First-principles data

CdRbP (space group P$\bar{6}$m2, No. 187) by v2-sregTM (remark: doubtful: the gap is so narrow that the bands may be inverted) => orientationally averaged effective hole mass (harmonic average) 0.213 m_0
Na2LiBi (space group P63/mmc), on the lattice of Na2LiSb by HSE => theoretical band gap 0.60 eV
rock-salt hafnium monocarbide (space group Fm$\bar{3}$m, No. 225), +3% biaxial strain in the (111) plane, other dimensions held by SG4 => mean density of states in a window of roughly ±0.2 eV centred on E$_{F}$ 0.149 states/eV per atom, E$_{strain}$ 40.26 meV per atom, mean in-plane stress (negative in compression) 16.62 GPa
HT-PtTiGe by GGA-PBEsol => bulk modulus B 190 GPa